Computed values

isolated slab with 6 metal-atom layers built from bulk P42/nmc ZrO2 in the (101) orientation, Miller indices on a 3.6 × 3.6 × 5.2 Å lattice, 2 H2O on both surfaces, 2 Gd dopant(s) on Zr sites + 1 O vacancy per 45 Å², dopants in the central layers of the film
functional: r2SCAN+rVV10
remark: not checked against measurements
energy of solution of bixbyite Gd2O3 with formation of monoclinic ZrO2: -0.074 eV per Gd